First-principles data

| crystal | space group | system | method | r2SCAN electron-phonon resistivity at 300 K, SOC-corrected where applicable [micro-ohm cm] | minimum over directions of the phonon-limited resistivity ρ at 300 K (r2SCAN, with SOC correction if any) [micro-ohm cm] | resistivity along the most resistive direction divided by that along the least resistive (r²SCAN, any spin-orbit correction included) | electron MFP at 300 K (r²SCAN, incl. SOC correction if any) [nm] | τ_Drude(300 K) [fs] | electrical resistivity of a square nanowire 8 nm wide at 300 K (r2SCAN, with any SOC correction) [micro-ohm cm] |
|---|---|---|---|---|---|---|---|---|---|
| YHfPd6 | Fm-3m | spin-orbit: if heavy | the Boltzmann equation for a metal (on r2SCAN's electron-phonon coupling, with PBEsol's spin-orbit correction) | 5.36 | 5.36 | 1.00 | 50.0 | 56.5 | 18.2 |